## amorphous 1:3:2 indium-gallium-zinc oxide, In atom (bonded to 6 O; to 5 O without the defect; 2.98 Å from the defect) at an O vacancy (charge +2; the missing O was bonded to 2 In and 1 Ga; nearest metals In at 2.2 Å, Ga at 2.8 Å, In at 3.0 Å, Zn at 3.2 Å and Ga at 3.3 Å)
r²SCAN results
remark: not checked against measurements; a learned potential made the glass; without the cell's charged background, about 0.2 eV higher per unit of positive charge; with the core hole its sign may differ
initial-state In 1s core-level binding energy shift relative to the In average in the defect-free film: 0.43 eV
initial-state chemical shift of the In 1s XPS binding energy from the same atom's defect-free value: 0.62 eV